Simulation summary

Formula; Case; Functional; Remark; Mean static electronic polarizability volume α′ [Å^3]
gaseous SiPhCl3; name: trichloro(phenyl)silane; ωB97M-V without VV10//ωB97X-D3(BJ); not checked against measurements; 19.8